DFT results

Within HISS, an O vacancy with added N near the interface of amorphous Al2O3 on amorphous In3GaZn2O8 (0.4 Å into the amorphous Al2O3 from interface 2) (remark: one site in one model; a metastable level in HSE06; the same calculation in HSE06 missed its lab check) is found to have a (0/-1) charge transition level above the VBM of amorphous In3GaZn2O8 of 1.93 eV.